Calculated properties

crystal, space group, case, theory, result
trigonal Co₂Ni₂Cu₄Al₇, "P3m1, trigonal", -3.6% biaxial (0001) strain at constant perpendicular cell length, PBE, magnetization M 0.21 μB per atom
orthorhombic SrZrO₃, "Cmcm, orthorhombic", -, PBE, relative total energy (Pnma phase taken as zero) 5.96 meV atom⁻¹